Simulation summary

When a Sc substitutional in diamond cubic Si (charge state +1, off-center Sc, free-carrier scattering neglected, defect concentration 1×10²⁰ cm⁻³) is calculated with HSE06 (partly with r²SCAN force constants) + T-matrix and Boltzmann transport (remark: the same calculation in r2SCAN missed its lab check on dopants that give free carriers; rough, as its electronic state depends on the k-points; rough, as it relaxed to another structure than r2SCAN's; that move may be an artifact of one k-point; rough, as its distortion may be an artifact of one k-point), the lattice thermal conductivity at 300 K with defect scattering from the mass difference only is 151 W/(m K) and the κ_L (300 K, defect IFC perturbation only) is 55.1 W/(m K).